First-principles data

[optB86b-vdW] zirconium(III) nitride in P63/mmc (remark: doubtful: it includes the strain energy of another functional's geometry): formation energy = -1.9 eV per atom; vs observed: ZrN (Fm-3m): formation enthalpy -87 kcal/mol (298 K)
[PBE+D3(BJ)] MoS2Te2W in Pm, ultrathin sheet, 1 layer: formation energy = -0.4 eV per atom
[PBE] ordered Ga1.5Al0.5O3 in R3: formation energy = -2.1 eV per atom
[PBE] LaPdPt4 in Cmmm (remark: doubtful: it includes the strain energy of another functional's geometry): formation energy = -0.7 eV per atom
[BLYP] Ge2Ni2PdPtSi2 in Pm: formation energy = -0.3 eV per atom
[PBE] CsVF4 in P-62m (remark: doubtful: it includes the strain energy of another functional's geometry): formation energy = -3.2 eV per atom
[PET-OMat-S (machine-learned potential)] NiPd5 in P-3m1: formation energy = 0.0 eV per atom
[SevenNet-l3i5 (machine-learned potential)] LuO3Y in P2/m: formation energy = -3.5 eV per atom
[PET-OMat-S+D3(BJ) (machine-learned potential)] MoS3Se3W2 in Cm, ultrathin sheet, 1 layer: formation energy = -0.7 eV per atom
[r²SCAN] millerite (nickel sulphide) in R3m: formation energy = -0.5 eV per atom; vs observed: formation enthalpy -82 kJ/mol (millerite, 298.15 K)
[revPBE] La2In9Ga3 in Cm (remark: doubtful: it includes the strain energy of another functional's geometry): formation energy = -0.2 eV per atom
[MACE-MPA-0 (machine-learned potential)] N3VZr2 in P-3m1: formation energy = -1.5 eV per atom
[PET-OMAD-S (machine-learned potential)] Cu3KS2 in C2/m: formation energy = -0.5 eV per atom
[PBE+D3] Ge5P6Si in Cm (remark: doubtful: it includes the strain energy of another functional's geometry): formation energy = 0.0 eV per atom
[r2SCAN+SOC] AuSn2 in Fm-3m (remark: doubtful: it includes the strain energy of another functional's geometry): formation energy = 0.0 eV per atom; vs observed: AuSn2 (ε, orthorhombic, Pbca): formation enthalpy -42.5 kJ/mol
[r²SCAN] phenacite-type trigermanium tetranitride: formation energy = -0.2 eV per atom; vs observed: Ge3N4 (phase not stated): formation enthalpy -15.7 kcal/mol (298 K)